| Crystal | Symmetry | Case | Functional | DOS within ~0.4 eV of E<sub>F</sub> [states/eV per atom] |
|---|---|---|---|---|
| Cu6ZnGa | P-6m2 | Pd substituting for Cu (site 1 of 2), 1 in 18 | DFT (PBEsol) | 0.288 |